Simulation summary

rhombohedral Ga7AlAs7Sb [No. 160] by r²SCAN -> lattice constant a 4.051 Å, lattice constant c 79.38 Å, density 5.128 g/cm³, mean distance to the nearest neighbour 2.463 Å
tetragonal VIr5 [No. 123] by r²SCAN -> density 19.99 g/cm³, mean distance to the nearest neighbour 2.678 Å, lattice constant a 2.710 Å, lattice constant c 11.45 Å, mean distance from the Ir site to its 12 nearest neighbours 2.713 Å
V2AlC MAX phase [P63/mmc], -1% biaxial strain in the (11-20) plane by PBEsol (remark: without LO-TO splitting) -> highest zone-center phonon 740 cm-1
YTeBr [Pmmn] by LDA -> lowest optical phonon at the zone centre (negative if imaginary) 48.32 cm⁻¹
PbTa2O6 [P4/mmm] by SOGGA -> elastic constant C33 410.4 GPa, elastic constant C44 57.26 GPa, Poisson's ratio (Hill average) 0.312, longitudinal speed of sound in a polycrystal 6.195 km/s, transverse speed of sound in a polycrystal 3.236 km/s, elastic Debye temperature 449.6 K
rhombohedral Al4P3As [No. 160] by PET-OMAD-S+D3(BJ) (machine-learned potential) -> bulk modulus 83 GPa
chalcopyrite cadmium silicon diphosphide, 1 GPa by r²SCAN -> computed band gap 1.58 eV [experiment: CdSiP2 (chalcopyrite, I-42d) at ambient pressure: band gap = 2.2 eV (298 K)]
tetragonal Mg4AuTl [No. 97] by LDA -> computed band gap 0.00 eV
CsAsF4 [C2] by HSE06+BSE -> binding energy of the lowest direct exciton 2.176 eV, energy of the lowest bright exciton 4.037 eV, refractive index at 589 nm with excitons 1.615
monoclinic CsRb2InBr4 [No. 10], +3.6% strain along the [010] axis, no transverse cell relaxation by PBEsol (remark: without LO-TO splitting) -> highest zone-center phonon 100 cm-1
rhombohedral CdB2PbO6 [No. 148], -1.2% isotropic strain within the (10-10) plane by PBEsol -> energy relative to the unstrained cell 1.915 meV/atom, mean in-plane stress, positive in tension -2.277 GPa
hexagonal barium monoselenide [No. 194] by evGW0@PBEsol -> computed smallest direct gap 3.252 eV [experiment: BaSe (phase not stated): smallest direct gap = 3.66 eV (2 K, at X)]